Calculated properties

| Crystal | Case | Method | Remark | Initial-state O 1s core-level shift (CLS) from the mean O binding energy in the defect-free film [eV] | Initial-state oxygen 1s core-electron binding energy minus that of the same atom without the defect [eV] |
|---|---|---|---|---|---|
| low-density amorphous InGaZnO4 (5.53 g/cm³) | O atom (bonded to 2 Ga and 1 Zn; 2.49 Å from the defect) at interstitial H (charge -1; as a hydroxyl; nearest metals Ga at 2.4 Å, Zn at 2.5 Å, Zn at 2.5 Å, Zn at 2.9 Å and Ga at 3.1 Å) | r²SCAN | not checked against measurements; a learned potential made the glass; it may ionize in a larger cell; metals trap two of the electrons, and in HSE06 such forms are almost never as stable as charge +1; includes a lasting rearrangement of the glass; without the cell's charged background, about 0.2 eV higher per unit of positive charge; with the core hole its sign may differ | -0.33 | -0.49 |